Relaxed structures from a DFT study of an N vacancy near the interface of SiO2 on the polar faces of Al0.25Ga0.75N

They can include metastable forms and reference structures, such as a clean host or a free molecule. Learned potentials proposed many of the starting structures, and made any amorphous part.

A periodic cell (Al20Ga59H6N74O73Si33, charge +3), relaxed in HSE06:
265
Lattice="11.4786 0 0 -0.4415 11.4701 0 0.8757 -0.6175 24.9292" pbc="T T T"
N 8.556 7.071 0.441
N 2.284 8.858 0.409
N 3.386 5.797 0.611
O 5.612 7.85 0.649
N 4.57 11.06 0.581
N 9.457 4.104 0.689
N 6.3 4.851 0.689
N 0.228 6.419 0.657
N 7.691 10.227 0.736
N 1.839 0.421 0.813
N 10.316 1.061 0.823
N 1.053 3.38 0.787
N 10.711 9.527 0.769
N 7.213 1.88 0.906
N 4.143 2.701 0.904
Ga 10.367 7.664 1.222
Ga 3.657 0.895 1.333
Ga 11.212 4.69 1.347
Ga 8.087 5.32 1.343
Ga 1.954 7.034 1.261
Ga 3.913 9.418 1.292
Al 0.988 10.077 1.253
Ga 6.751 0.067 1.41
Al 0.539 1.641 1.406
Ga 9.017 2.337 1.423
Ga 2.803 4 1.354
Al 5.071 6.106 1.369
Ga 7.408 8.433 1.352
Al 9.435 10.801 1.366
Ga 5.905 3.138 1.524
N 5.035 6.206 3.225
N 1.988 7.003 3.216
N 10.284 7.691 3.175
N 7.185 8.442 3.228
N 4.11 9.206 3.18
N 1.092 9.971 3.15
N 9.416 10.76 3.234
N 6.765 0.058 3.305
N 3.712 0.845 3.262
N 0.6 1.63 3.261
N 8.979 2.377 3.335
N 2.814 4.002 3.283
N 11.181 4.679 3.262
N 8.048 5.412 3.255
N 5.907 3.196 3.404
Ga 10.769 9.484 3.849
Ga 1.922 0.32 3.872
Ga 10.319 1.085 3.928
Ga 1.039 3.416 3.928
Al 3.268 5.737 3.899
Ga 0.178 6.462 3.886
Ga 8.547 7.185 3.927
Al 5.438 7.966 3.867
Al 2.361 8.744 3.885
Ga 7.664 10.253 3.94
Ga 4.56 11.026 3.948
Ga 7.214 1.862 3.987
Ga 4.109 2.657 3.95
Ga 9.422 4.169 3.951
Al 6.328 4.953 3.953
N 5.416 8.016 5.749
N 1.93 0.328 5.794
N 10.316 1.088 5.84
N 0.999 3.428 5.843
N 6.326 4.962 5.815
N 3.239 5.744 5.78
N 0.191 6.439 5.829
N 8.53 7.228 5.842
N 2.402 8.73 5.78
N 10.77 9.498 5.777
N 7.188 1.824 5.894
N 4.107 2.64 5.863
N 9.448 4.194 5.866
N 7.621 10.291 5.86
N 4.589 10.996 5.871
Al 1.933 6.97 6.423
Al 6.762 0.072 6.499
Ga 3.684 0.834 6.489
Ga 0.612 1.61 6.478
Ga 8.984 2.375 6.473
Ga 5.89 3.173 6.506
Ga 2.777 3.95 6.465
Al 11.192 4.68 6.46
Ga 8.084 5.444 6.538
Ga 5.009 6.236 6.518
Ga 10.312 7.733 6.475
Ga 7.175 8.489 6.513
Al 4.138 9.239 6.458
Ga 1.05 10.022 6.46
Ga 9.434 10.762 6.464
N 11.184 4.655 8.329
N 1.931 6.951 8.306
N 6.755 0.093 8.375
N 3.666 0.875 8.421
N 0.647 1.566 8.403
N 8.976 2.369 8.373
N 5.861 3.215 8.436
N 2.807 3.91 8.382
N 10.281 7.76 8.4
N 4.175 9.22 8.352
N 1.064 10.082 8.405
N 9.439 10.751 8.378
N 8.035 5.429 8.466
N 5.057 6.236 8.486
N 7.133 8.468 8.452
Ga 2.377 8.747 8.927
Ga 10.308 1.085 8.985
Ga 7.204 1.896 9.036
Al 4.111 2.666 8.951
Ga 1.028 3.378 9.049
Ga 9.418 4.152 9.031
Ga 3.27 5.677 9.044
Ga 0.123 6.451 8.95
Ga 7.658 10.271 9.014
Ga 4.554 11.03 9.038
Al 1.952 0.357 9.059
Al 6.316 4.941 9.149
Ga 8.516 7.227 9.115
Ga 10.779 9.527 9.098
Al 5.418 7.999 9.159
N 4.081 2.716 10.777
N 10.295 1.104 10.874
N 9.426 4.097 10.932
N 0.153 6.477 10.863
N 2.354 8.677 10.851
N 7.693 10.283 10.918
N 1.989 0.377 10.997
N 7.245 1.905 10.971
N 0.983 3.299 10.983
N 3.197 5.715 11.012
N 8.532 7.233 11.041
N 4.521 11.014 11.012
N 6.305 4.924 11.099
N 5.338 8.073 11.13
N 10.827 9.571 11.08
Al 1.869 6.945 11.203
Ga 6.788 0.101 11.52
Ga 3.797 0.996 11.516
Ga 11.189 4.663 11.539
Al 0.542 1.525 11.562
Al 9.017 2.357 11.554
Ga 5.812 3.073 11.589
Ga 1.177 10.042 11.601
Ga 9.43 10.822 11.568
Ga 2.742 3.882 11.652
Ga 8.152 5.4 11.674
Ga 10.326 7.728 11.748
Ga 7.213 8.531 11.684
Al 3.935 9.324 11.659
Ga 4.966 6.215 11.807
O 5.052 1.991 13.04
O 2.641 9.713 13.112
O 11.702 0.917 13.166
O 9.311 2.121 13.238
H 2.799 3.769 13.173
O 6.917 -0.088 13.285
O 11.357 5.161 13.265
H 10.534 7.843 13.266
O 8.671 5.268 13.389
O 7.523 8.904 13.444
O 4.959 6.112 13.63
O 9.07 11.028 13.704
Si 10.29 1.068 13.948
Si 7.486 10.395 14.026
Si 10.058 5.24 14.202
Si 5.18 2.28 14.655
O 3.238 7.717 14.712
Si 2.963 9.293 14.708
O 6.343 3.43 14.794
O 4.343 10.081 14.912
Si 4.117 6.373 14.979
O 3.71 2.709 15.17
O 10.131 3.987 15.212
O 2.982 5.227 15.194
O 10.065 6.537 15.21
O 10.617 1.443 15.481
O 6.907 10.463 15.545
O 5.611 1.025 15.563
O 1.132 3.229 15.65
Si 2.655 3.761 15.794
O 1.838 9.594 15.841
Si 5.367 10.924 15.83
O 7.729 5.568 15.945
Si 11.052 2.942 15.989
Si 7.091 4.057 16.096
Si 8.92 6.647 16.323
O 5.021 6.548 16.357
O 8.593 8.239 16.566
O 8.112 2.985 16.745
O 10.859 9.645 16.694
O 5.909 4.245 17.195
Si 0.918 9.416 17.174
O 4.911 10.567 17.337
O 2.894 3.859 17.369
Si 9.412 9.371 17.388
O 10.614 3.048 17.56
Si 5.56 5.743 17.691
O 8.53 10.705 17.676
O 9.435 6.181 17.796
O 1.076 7.968 17.937
Si 9.064 2.947 18.06
O 1.335 10.544 18.289
O 6.884 6.244 18.557
Si 3.062 4.647 18.736
O 4.345 5.637 18.751
Si 5.34 -0.421 18.864
O 8.895 1.578 18.88
Si 8.397 5.73 18.947
O 9.816 8.908 18.904
Si 8.416 0.058 18.97
O 1.775 5.584 19.04
O 4.376 0.879 19.051
O 8.566 4.125 19.076
O 6.837 0.025 19.212
Si 1.368 7.12 19.297
Si 1.613 -0.394 19.811
O 3.273 3.432 19.774
O 4.456 9.769 19.794
O 2.002 1.165 19.998
Si 3.477 1.858 19.987
O 2.601 7.838 20.075
Si 9.85 9.832 20.233
O 11.555 7.037 20.312
O 8.591 10.82 20.305
O 11.158 10.766 20.344
O 8.906 6.367 20.364
Si 3.278 9.15 20.704
O 2.155 10.296 20.843
Si 10.137 7.151 21.046
O 4.292 1.915 21.4
O 9.759 8.69 21.381
O 5.704 -0.262 22.119
O 3.713 8.732 22.27
Si 5.133 1.196 22.51
O 10.218 6.561 22.621
O 5.548 4.507 23.077
O 2.96 5.057 23.169
O 1.525 7.401 23.232
O 10.157 1.943 23.343
O 6.319 2.008 23.302
O 11.611 4.274 23.317
O 7.631 6.394 23.304
O 1.394 0.823 23.46
O 8.972 4.328 23.464
Si 2.676 8.455 23.505
O 7.072 8.86 23.523
O 9.99 10.224 23.49
Ga 1.303 5.637 23.629
O 5.006 6.919 23.553
O 1.953 9.899 23.637
Ga 5.914 10.556 23.62
O 8.055 -0.231 23.669
O 4.02 0.741 23.673
Ga 6.967 3.678 23.741
Si 4.39 5.348 23.747
Si 9.156 6.006 23.66
Ga 11.124 0.462 23.774
Si 10.381 3.426 23.845
Si 6.503 7.356 23.869
Si 2.634 -0.019 23.986
Si 8.49 9.955 23.951
H 1.914 2.738 24.694
H 11.549 8.948 24.676
H 8.067 1.195 24.813
H 5.119 2.075 24.823

A periodic cell (Al20Ga59H6N74O73Si33, charge +2, net moment 1 μB), relaxed in HSE06:
265
Lattice="11.4786 0 0 -0.4415 11.4701 0 0.8757 -0.6175 24.9292" pbc="T T T"
N 8.492 7.076 0.444
N 2.321 8.84 0.431
O 5.441 7.823 0.645
N 4.625 11.066 0.575
N 9.437 4.133 0.698
N 6.274 4.847 0.72
N 3.322 5.709 0.682
N 0.2 6.425 0.685
N 7.764 10.224 0.748
N 1.881 0.415 0.839
N 1.043 3.378 0.829
N 10.757 9.524 0.795
N 10.357 1.106 0.877
N 7.24 1.871 0.857
N 4.143 2.683 0.933
Ga 10.337 7.679 1.22
Ga 6.815 0.04 1.336
Ga 3.724 0.851 1.329
Ga 1.942 7.027 1.276
Ga 7.361 8.454 1.296
Ga 4.004 9.387 1.25
Al 1.037 10.067 1.26
Al 0.578 1.636 1.436
Ga 9.025 2.351 1.422
Ga 2.79 3.953 1.417
Ga 11.198 4.689 1.364
Ga 8.056 5.337 1.35
Al 5.02 6.083 1.383
Al 9.477 10.817 1.36
Ga 5.916 3.109 1.513
N 5.02 6.193 3.244
N 1.983 6.996 3.237
N 10.274 7.692 3.181
N 7.166 8.437 3.201
N 4.119 9.199 3.178
N 1.105 9.966 3.167
N 9.437 10.765 3.241
N 6.784 0.058 3.271
N 3.728 0.834 3.276
N 0.621 1.624 3.293
N 8.98 2.382 3.341
N 2.814 3.982 3.338
N 11.179 4.675 3.283
N 8.04 5.412 3.268
N 5.914 3.182 3.401
Ga 10.779 9.485 3.843
Ga 1.944 0.311 3.875
Ga 10.327 1.086 3.921
Ga 1.036 3.41 3.949
Al 6.321 4.943 3.947
Al 3.261 5.728 3.913
Ga 0.171 6.465 3.887
Ga 8.529 7.194 3.91
Al 5.433 7.961 3.858
Al 2.378 8.742 3.879
Ga 7.669 10.251 3.904
Ga 4.585 11.012 3.922
Ga 7.219 1.845 3.974
Ga 4.121 2.637 3.956
Ga 9.414 4.172 3.953
N 1.936 0.324 5.805
N 10.319 1.089 5.843
N 6.323 4.956 5.817
N 3.237 5.741 5.797
N 0.188 6.439 5.837
N 8.525 7.229 5.836
N 5.417 8.01 5.75
N 2.408 8.726 5.785
N 10.774 9.496 5.78
N 7.625 10.287 5.843
N 7.192 1.819 5.891
N 4.113 2.633 5.876
N 0.997 3.427 5.865
N 9.445 4.195 5.873
N 4.6 10.991 5.864
Al 1.932 6.97 6.422
Al 4.143 9.238 6.449
Ga 9.433 10.76 6.449
Al 6.768 0.067 6.484
Ga 3.694 0.824 6.482
Ga 0.614 1.604 6.476
Ga 8.985 2.373 6.465
Ga 5.895 3.166 6.5
Ga 2.78 3.944 6.465
Al 11.189 4.681 6.462
Ga 8.081 5.445 6.528
Ga 5.01 6.233 6.513
Ga 10.307 7.734 6.465
Ga 7.175 8.491 6.5
Ga 1.054 10.018 6.453
N 11.183 4.657 8.334
N 1.929 6.952 8.311
N 6.758 0.092 8.368
N 3.669 0.872 8.422
N 0.646 1.565 8.407
N 8.975 2.37 8.371
N 5.862 3.215 8.437
N 2.807 3.909 8.386
N 10.277 7.761 8.397
N 7.132 8.47 8.447
N 4.176 9.22 8.35
N 1.064 10.08 8.405
N 9.437 10.752 8.372
N 8.033 5.432 8.464
N 5.057 6.236 8.487
Al 4.112 2.664 8.945
Ga 0.119 6.453 8.943
Ga 2.379 8.749 8.921
Ga 10.306 1.085 8.977
Ga 7.204 1.896 9.027
Ga 1.028 3.378 9.044
Ga 9.415 4.153 9.024
Ga 3.271 5.676 9.038
Ga 7.658 10.271 9.005
Ga 4.558 11.029 9.027
Al 1.951 0.355 9.05
Al 6.316 4.94 9.143
Ga 8.513 7.23 9.106
Ga 10.777 9.528 9.086
Al 5.419 7.999 9.152
N 4.079 2.717 10.774
N 2.354 8.679 10.849
N 10.292 1.106 10.871
N 9.424 4.1 10.928
N 0.151 6.481 10.858
N 7.691 10.285 10.913
N 1.984 0.379 10.992
N 7.244 1.908 10.967
N 0.981 3.302 10.982
N 3.195 5.716 11.01
N 8.529 7.237 11.037
N 4.521 11.016 11.008
N 6.303 4.926 11.096
N 5.337 8.075 11.13
N 10.825 9.575 11.074
Al 1.868 6.946 11.19
Ga 6.788 0.104 11.514
Ga 3.79 0.993 11.497
Al 9.014 2.361 11.547
Ga 11.187 4.667 11.531
Al 0.539 1.529 11.557
Ga 5.81 3.075 11.586
Ga 2.74 3.883 11.65
Ga 1.175 10.044 11.593
Ga 9.428 10.825 11.557
Ga 8.15 5.403 11.665
Ga 10.325 7.732 11.739
Ga 7.213 8.536 11.681
Al 3.934 9.328 11.652
Ga 4.964 6.216 11.801
O 5.051 2.012 13.045
O 2.632 9.736 13.107
O 11.698 0.93 13.166
O 9.307 2.131 13.234
H 2.795 3.774 13.172
O 6.918 -0.076 13.28
O 11.357 5.171 13.257
H 10.529 7.852 13.257
O 8.671 5.279 13.381
O 7.518 8.916 13.443
O 4.952 6.096 13.626
O 9.066 11.04 13.712
Si 10.285 1.08 13.947
Si 7.482 10.407 14.028
Si 10.058 5.257 14.193
Si 5.179 2.304 14.656
O 3.237 7.727 14.662
Si 2.964 9.304 14.696
O 6.341 3.457 14.786
O 4.344 10.093 14.899
Si 4.108 6.385 14.966
O 3.713 2.736 15.187
O 10.134 4.01 15.208
O 2.972 5.245 15.214
O 10.065 6.56 15.193
O 10.611 1.465 15.479
O 6.897 10.478 15.545
O 5.61 1.043 15.557
O 1.129 3.243 15.658
Si 2.651 3.778 15.815
O 1.86 9.581 15.85
Si 5.356 10.94 15.829
O 7.717 5.622 15.919
Si 11.047 2.962 15.991
Si 7.082 4.109 16.079
O 5.006 6.593 16.342
Si 8.918 6.691 16.302
O 8.618 8.288 16.542
O 8.107 3.05 16.736
O 10.895 9.675 16.695
O 5.893 4.293 17.172
Si 0.945 9.422 17.193
O 4.884 10.585 17.329
O 2.873 3.871 17.394
Si 9.441 9.414 17.376
O 10.602 3.08 17.559
O 8.574 10.762 17.645
Si 5.541 5.787 17.677
O 9.422 6.22 17.774
O 1.062 7.97 17.956
Si 9.049 3.002 18.057
O 1.394 10.555 18.288
O 6.867 6.293 18.527
O 4.329 5.674 18.736
Si 3.064 4.659 18.761
Si 5.35 -0.426 18.868
Si 8.435 0.091 18.946
O 8.852 1.631 18.862
Si 8.38 5.792 18.931
O 9.827 8.951 18.894
O 4.429 0.901 19.075
O 8.559 4.185 19.072
O 1.769 5.584 19.079
O 6.862 -0.014 19.175
Si 1.346 7.122 19.327
Si 1.665 -0.364 19.81
O 3.342 3.452 19.795
O 4.45 9.76 19.777
O 2.066 1.191 20.008
Si 3.548 1.877 20.035
O 2.58 7.85 20.08
Si 9.887 9.894 20.213
O 8.861 6.469 20.33
O 11.522 7.033 20.33
O 11.192 10.829 20.294
O 8.635 10.886 20.277
Si 3.286 9.149 20.717
O 2.174 10.31 20.853
Si 10.097 7.207 21.057
O 4.365 1.922 21.441
O 9.816 8.772 21.375
O 5.782 -0.253 22.099
O 3.721 8.71 22.253
Si 5.223 1.174 22.54
O 10.067 6.607 22.613
O 5.413 4.28 23.163
O 1.608 7.342 23.231
O 6.449 1.946 23.325
O 11.494 4.37 23.284
O 2.81 4.735 23.291
O 6.387 8.689 23.335
O 10.179 1.984 23.359
O 7.439 6.32 23.369
O 1.505 0.882 23.502
O 8.895 4.35 23.475
Si 2.735 8.422 23.523
Ga 6.042 10.445 23.541
O 8.237 -0.507 23.577
O 4.731 6.664 23.55
O 10.325 10.304 23.603
O 4.101 0.714 23.694
Ga 1.272 5.613 23.666
Si 9.01 6.06 23.665
O 2.021 9.883 23.662
Ga 11.228 0.571 23.828
Ga 6.964 3.66 23.77
Si 4.243 5.111 23.816
Si 6.198 7.239 23.821
Si 10.325 3.48 23.854
Si 8.828 9.769 23.863
Si 2.705 -0.028 24.009
H 1.942 2.739 24.736
H 11.587 8.988 24.704
H 8.097 1.207 24.763
H 5.081 2.068 24.849

A periodic cell (Al20Ga59H6N74O73Si33, charge +1), relaxed in HSE06:
265
Lattice="11.4786 0 0 -0.4415 11.4701 0 0.8757 -0.6175 24.9292" pbc="T T T"
N 8.45 7.21 0.483
N 2.272 8.855 0.463
N 4.582 11.019 0.616
N 9.376 4.186 0.672
N 6.221 4.908 0.721
N 3.292 5.762 0.695
N 0.142 6.463 0.69
O 5.399 7.947 0.702
N 7.193 1.909 0.842
N 1.019 3.422 0.832
N 10.724 9.588 0.827
N 7.774 10.35 0.842
N 1.85 0.433 0.861
N 10.35 1.167 0.907
N 4.115 2.711 0.929
Ga 10.292 7.732 1.231
Ga 6.749 0.097 1.332
Ga 3.715 0.866 1.3
Ga 11.132 4.717 1.331
Ga 8.005 5.42 1.252
Ga 1.892 7.043 1.274
Ga 3.97 9.371 1.312
Al 1.012 10.093 1.287
Al 0.57 1.684 1.449
Ga 8.981 2.414 1.389
Ga 2.773 3.996 1.404
Al 5.003 6.152 1.366
Ga 7.33 8.563 1.362
Al 9.476 10.897 1.433
Ga 5.887 3.18 1.488
N 8.015 5.47 3.23
N 4.994 6.246 3.247
N 1.95 7.029 3.247
N 10.252 7.741 3.2
N 4.082 9.226 3.239
N 1.082 9.999 3.194
N 6.751 0.105 3.284
N 3.707 0.871 3.271
N 0.607 1.666 3.308
N 8.95 2.424 3.329
N 2.793 4.021 3.335
N 11.149 4.71 3.27
N 7.137 8.503 3.253
N 9.426 10.817 3.298
N 5.889 3.225 3.394
Ga 1.929 0.35 3.874
Ga 10.306 1.15 3.924
Ga 4.102 2.674 3.938
Ga 1.015 3.459 3.937
Ga 9.374 4.223 3.919
Al 6.304 4.99 3.916
Al 3.243 5.767 3.903
Ga 0.141 6.495 3.876
Ga 8.503 7.23 3.904
Al 5.407 7.998 3.881
Al 2.347 8.768 3.9
Ga 10.76 9.522 3.864
Ga 7.642 10.312 3.923
Ga 4.557 11.05 3.925
Ga 7.19 1.892 3.96
N 1.921 0.356 5.812
N 6.307 4.99 5.803
N 3.22 5.773 5.797
N 0.168 6.469 5.839
N 8.507 7.263 5.841
N 5.401 8.04 5.774
N 2.385 8.754 5.809
N 10.757 9.529 5.802
N 10.302 1.131 5.851
N 7.173 1.854 5.889
N 4.097 2.665 5.87
N 0.981 3.463 5.862
N 9.424 4.23 5.858
N 7.606 10.326 5.865
N 4.58 11.023 5.876
Al 11.167 4.711 6.447
Al 1.912 6.995 6.422
Ga 9.417 10.8 6.446
Al 6.748 0.105 6.484
Ga 3.68 0.859 6.477
Ga 0.6 1.64 6.466
Ga 8.964 2.413 6.453
Ga 5.879 3.202 6.484
Ga 2.766 3.975 6.452
Ga 8.062 5.477 6.514
Ga 4.995 6.26 6.506
Ga 10.289 7.76 6.461
Ga 7.16 8.524 6.501
Al 4.126 9.269 6.453
Ga 1.037 10.051 6.456
N 11.17 4.68 8.326
N 1.918 6.973 8.316
N 6.745 0.12 8.373
N 3.659 0.898 8.424
N 0.637 1.59 8.403
N 8.963 2.396 8.366
N 5.851 3.24 8.432
N 2.799 3.933 8.381
N 10.264 7.783 8.399
N 4.165 9.244 8.359
N 1.053 10.107 8.413
N 9.425 10.78 8.374
N 8.021 5.455 8.458
N 5.047 6.258 8.489
N 7.121 8.494 8.455
Al 4.104 2.689 8.939
Ga 0.106 6.474 8.935
Ga 2.368 8.772 8.914
Al 1.943 0.383 9.042
Ga 10.296 1.114 8.967
Ga 7.194 1.922 9.02
Ga 1.02 3.403 9.029
Ga 9.403 4.176 9.011
Ga 3.263 5.696 9.032
Ga 7.646 10.296 8.998
Ga 4.547 11.054 9.025
Al 6.307 4.962 9.135
Ga 8.501 7.249 9.101
Ga 10.763 9.55 9.074
Al 5.409 8.019 9.151
N 4.076 2.735 10.774
N 2.346 8.698 10.846
N 10.29 1.126 10.865
N 9.422 4.113 10.918
N 0.144 6.497 10.854
N 7.684 10.301 10.909
N 1.983 0.397 10.989
N 7.242 1.923 10.966
N 0.982 3.32 10.968
N 3.191 5.734 11.011
N 8.524 7.248 11.036
N 4.519 11.031 11.009
N 6.304 4.939 11.092
N 5.331 8.085 11.139
N 10.814 9.589 11.066
Al 1.863 6.963 11.178
Ga 6.783 0.12 11.513
Ga 3.792 1.01 11.498
Al 0.539 1.551 11.543
Al 9.013 2.378 11.543
Ga 11.186 4.681 11.513
Ga 9.422 10.843 11.54
Ga 5.808 3.089 11.578
Ga 2.735 3.901 11.647
Ga 1.162 10.06 11.557
Ga 8.152 5.413 11.661
Ga 10.319 7.747 11.732
Ga 7.209 8.549 11.672
Al 3.93 9.341 11.658
Ga 4.962 6.222 11.801
O 5.056 1.989 13.031
O 2.688 9.717 13.113
O 11.712 0.961 13.157
O 9.311 2.143 13.231
H 2.789 3.786 13.17
O 11.378 5.147 13.247
O 6.937 -0.07 13.279
H 10.534 7.857 13.25
O 8.693 5.249 13.372
O 7.539 8.923 13.433
O 4.97 6.03 13.625
O 9.087 11.049 13.693
Si 10.298 1.093 13.936
Si 7.509 10.413 14.016
Si 10.081 5.231 14.184
Si 5.197 2.255 14.648
O 3.265 7.668 14.639
Si 3.016 9.251 14.688
O 6.376 3.391 14.783
O 4.412 10.006 14.91
Si 4.138 6.336 14.971
O 3.731 2.695 15.17
O 10.171 3.997 15.217
O 10.087 6.542 15.171
O 3.007 5.202 15.266
O 5.6 0.985 15.549
O 10.627 1.453 15.472
O 6.948 10.477 15.541
O 1.159 3.217 15.699
Si 2.69 3.726 15.848
O 1.911 9.519 15.84
Si 5.396 10.89 15.835
O 7.751 5.57 15.899
Si 11.07 2.94 16.006
Si 7.119 4.057 16.07
O 5.048 6.561 16.336
Si 8.947 6.647 16.29
O 8.648 8.243 16.542
O 8.138 2.999 16.74
O 10.949 9.604 16.673
O 5.928 4.253 17.154
Si 0.998 9.352 17.184
O 4.948 10.514 17.334
O 2.956 3.765 17.422
Si 9.493 9.363 17.365
O 10.621 3.035 17.571
O 8.636 10.717 17.643
Si 5.591 5.749 17.665
O 9.468 6.153 17.744
O 1.124 7.902 17.954
Si 9.069 2.95 18.073
O 1.457 10.5 18.255
O 6.92 6.261 18.497
O 4.395 5.617 18.734
Si 3.156 4.571 18.783
O 8.868 1.572 18.87
Si 8.429 5.756 18.92
O 9.897 8.897 18.87
Si 4.961 10.971 18.876
Si 8.488 0.019 18.961
O 4.507 0.844 19.042
O 8.586 4.147 19.072
O 1.856 5.499 19.062
O 6.919 -0.12 19.198
Si 1.41 7.031 19.318
Si 1.714 -0.393 19.768
O 3.477 3.384 19.83
O 4.469 9.702 19.79
O 2.155 1.147 19.974
Si 3.653 1.796 20.055
O 2.626 7.777 20.084
Si 9.978 9.841 20.192
O 11.222 10.858 20.202
O 8.906 6.484 20.283
O 11.586 6.878 20.301
O 8.689 10.789 20.278
Si 3.292 9.096 20.725
O 2.166 10.241 20.827
Si 10.18 7.128 21.045
O 10.042 8.717 21.334
O 4.462 1.733 21.449
O 5.765 -0.458 22.224
O 3.698 8.681 22.275
Si 5.3 1.023 22.614
O 10.059 6.495 22.575
O 5.376 4.283 23.194
O 1.551 7.353 23.248
O 6.446 1.921 23.337
O 11.468 4.32 23.282
O 2.789 4.809 23.306
O 10.165 1.972 23.372
O 8.754 4.192 23.395
O 7.314 6.389 23.418
O 1.532 0.896 23.497
Ga 5.963 9.947 23.528
O 4.705 6.734 23.58
Si 2.693 8.41 23.555
O 8.639 8.361 23.559
O 10.265 10.416 23.592
O 7.603 10.782 23.582
O 4.119 0.665 23.745
Ga 6.998 3.694 23.686
Ga 1.195 5.604 23.661
Si 8.907 6.77 23.669
O 2.002 9.885 23.669
Si 10.185 3.517 23.786
Si 4.236 5.163 23.822
Si 6.13 7.469 23.81
Ga 11.258 0.646 23.855
Si 2.704 -0.032 24.031
Si 8.827 9.883 23.998
H 8.002 1.264 24.748
H 1.915 2.773 24.738
H 11.559 9.063 24.737
H 5.072 2.117 24.844
